| Crystal | Symmetry | System | Method | Remark | Result |
|---|---|---|---|---|---|
| YSb$_{3}$Si$_{4}$As$_{16}$Te$_{12}$ | P1 | - | r²SCAN | - | shear modulus G 8 GPa; Young modulus 21 GPa |
| Ca2Al2O5 | Ima2 | - | HSE | - | net spin moment 0.00 μB per atom |
| Mg$_{2}$Ti$_{5}$C$_{2}$N$_{5}$ (010) | Immm | - | r²SCAN | - | work function Φ 3.64 eV |
| rhenium boride (Re$_{3}$B$_{4}$) | P6$_{3}$/mmc | - | GGA-PBEsol | - | calculated energy gap 0.00 eV |
| Na-Li-Au compound Na$_{6}$Li$_{16}$Au$_{7}$ | Fm-3m | - | r²SCAN | - | net spin moment 0.00 μB per atom |
| Ti$_{2}$B$_{2}$C (01-15) | R-3m | - | r²SCAN | - | surface energy per unit area 2.58 J m⁻² |
| Lu$_{14}$YAgBi$_{16}$O$_{48}$ | P1 | - | r²SCANh | - | atomic volume 15.5 Å^3/atom |
| lithium dihydrogen arsenate (LiH$_{2}$AsO$_{4}$) | C2/m | - | r²SCAN+D4 | - | formation enthalpy -1.47 eV per atom |
| cerium thorium oxide (CeTh$_{3}$O$_{8}$) | I-43m | - | HSE | - | calculated energy gap 3.56 eV |
| lanthanum gallium aluminum oxide (La$_{8}$GaAl$_{7}$O$_{24}$) | Pm-3m | - | r²SCANh | - | net spin moment 0.00 μB per atom |
| MgAlSbSe | R3m | - | r²SCAN+rVV10 | - | mass per unit volume 3.75 g/cm3; E$_{hull}$ (compound itself excluded from the hull) 61 meV/atom; cohesive energy of the solid 3.56 eV per atom |
| strontium orthoborate (Sr$_{3}$(BO$_{3}$)$_{2}$) | R-3c | - | r²SCAN | - | formation enthalpy -3.10 eV per atom |
| copper titanium oxide (CuTi$_{15}$O$_{32}$) | C2/m | - | r²SCANh | - | mass per unit volume 4.35 g/cm3; E$_{hull}$ (compound itself excluded from the hull) 57 meV/atom |
| MoSi$_{2}$O$_{7}$ | Pnnm | - | r²SCAN+U | - | formation enthalpy -2.57 eV per atom |
| erbium manganese nitride (Er$_{2}$MnN$_{3}$) | Immm | - | r²SCAN | 4f moments left out | net spin moment 0.00 μB per atom |
| TiV3Pt8 | Amm2 | (010) surface | r²SCAN | - | work function Φ 4.89 eV |
| CuZr$_{2}$N$_{2}$S$_{2}$ | P2/m | - | r²SCAN | - | net spin moment 0.00 μB per atom |
| Sr$_{4}$Sb$_{6}$O$_{19}$ | I23 | - | r²SCAN+rVV10 | - | net spin moment 0.00 μB per atom |
| Li2Ir2Zn3Ga | Pn-3m | - | r²SCAN | - | net spin moment 0.00 μB per atom |
| TlCrGeSeS3 | P21/m | (001) surface | r²SCAN | - | ionization potential (IP) 4.20 eV |
| cesium lutetium hafnium oxide (CsLuHf$_{2}$O$_{6}$) | Pmm2 | - | r²SCAN | - | Wulff area fraction of the main facet family 84 % |
| ScCoSi2 | Cmcm | - | r²SCAN | - | net spin moment 0.00 μB per atom |
| Ga24NbB7N32 | P1 | - | r²SCAN | - | formation enthalpy -0.60 eV per atom |
| NaAcTeSe | R3m | - | r²SCAN+rVV10 | - | shear modulus G 18 GPa; Young modulus 45 GPa |
| zinc-blende BP | F-43m | interstitial H | the study of a defect (r²SCAN, against HSE06's band edges, with one trapped carrier's self-interaction removed) | - | E$_{form}$ (mid-gap Fermi level, growth conditions favoring the defect) 3.32 eV |
| scandium hafnium niobium oxide (Sc$_{6}$HfNb$_{5}$O$_{24}$) | P-1 | - | r²SCAN | - | net spin moment 0.00 μB per atom |
| Na$_{3}$ScGe$_{2}$Se$_{6}$ | C2 | - | r²SCAN+rVV10 | - | mass per unit volume 4.04 g/cm3; E$_{hull}$ (compound itself excluded from the hull) 23 meV/atom; cohesive energy of the solid 3.75 eV per atom |
| Na$_{2}$NbSbO$_{6}$ | R3 | - | r²SCAN | - | mass per unit volume 4.58 g/cm3; E$_{hull}$ (compound itself excluded from the hull) 44 meV/atom; cohesive energy of the solid 5.04 eV per atom |
| Zr3Pt2C2 | R-3m | - | r²SCAN | - | bulk modulus 187 GPa |
| bismuth indium oxide (BiInO$_{4}$) | P2/c | - | r²SCAN+rVV10 | - | mass per unit volume 8.30 g/cm3; E$_{hull}$ (compound itself excluded from the hull) 20 meV/atom; cohesive energy of the solid 4.13 eV per atom |
| Ag$_{16}$HfTa$_{14}$MoO$_{48}$ | R3 | - | r²SCANh | - | formation enthalpy -2.22 eV per atom |
| LiTiW3Si8N16 | P63/mmc | - | r²SCAN | - | mass per unit volume 5.77 g/cm3; E$_{hull}$ (compound itself excluded from the hull) 70 meV/atom; cohesive energy of the solid 6.11 eV per atom; DOS at E$_{F}$ 0.14 per eV per atom |